Computed values

Calculations on Zr2Co2Ag [P4/mbm] with DFT-r2SCAN yield a distance between nearest cobalt atoms of 2.40 Å, a distance between the nearest zirconium and cobalt atoms of 2.64 Å and a distance between the nearest cobalt and silver atoms of 2.84 Å.
Calculations on BErNi4 [P6/mmm] with DFT-r2SCAN yield a distance between the nearest nickel and boron atoms of 2.02 Å, a distance between nearest nickel atoms of 2.45 Å, a distance between the nearest erbium and boron atoms of 2.83 Å and a distance between the nearest erbium and nickel atoms of 2.83 Å.
With DFT-r2SCAN, we obtain for As2GaNa2 [C2/m] a distance between the nearest gallium and arsenic atoms of 2.52 Å and a distance between the nearest sodium and arsenic atoms of 2.84 Å.
Calculations on CaFeRhGe2 [I-4m2] with DFT-r2SCAN yield a distance between the nearest iron and germanium atoms of 2.45 Å, a distance between the nearest rhodium and germanium atoms of 2.45 Å and a distance between the nearest calcium and germanium atoms of 3.14 Å.